DFT results

At the r2SCAN+D3(BJ) level, a neutral S vacancy (VS) (site 2 of 2) in TiKS2 (R3m, No. 160) (28-atom cell) shows a density of states within about 0.4 eV of the Fermi level of 0.579 states/eV per atom.
At the BEEF-vdW level, Cu4Sr2AsSb3 (P-4m2, No. 115) shows a density of states within about 0.4 eV of the Fermi level of 0.309 states/eV per atom.